Calculated properties

formula	symmetry	functional	net spin moment [Bohr magnetons per atom]
Zr3Cr2Ga3	P63/mcm	DFT (PBEsol)	0.00
monoclinic YTlI₄	#13	DFT (r2SCAN)	0.00
tetragonal Ga₃NbZr₄	#140	DFT (PBE)	0.00
hexagonal AgCs₂Cl₃	#194	r2SCAN+rVV10	0.00
triclinic Sb₃C₄O₈Cl₅	#1	r2SCAN+D4	0.00
hexagonal Be₂Au	#189	DFT (r2SCAN)	0.00
cubic Ba₃NaN	#221	DFT (r2SCAN)	0.00
LaFeAsO	P4/nmm	DFT (r2SCAN)	0.00
LuGa(BO3)2	R-3	DFT (PBE)	0.00
monoclinic Cr₂CaO₆	#15	r2SCAN+rVV10	0.22
tetragonal Sn₂Pd₄Sr	#140	DFT (PBE)	0.00
alpha-GeTe	R3m	HSEsol	0.00
orthorhombic FeMnTlS₃	#25	DFT (r2SCAN)	0.00
cubic MoTl₂KF₆	#225	r2SCAN+U	0.30
monoclinic Zr₂ThF₁₂	#12	PBE0	0.00
trigonal Al₅Y₃C₆	#156	r2SCAN+D3	0.00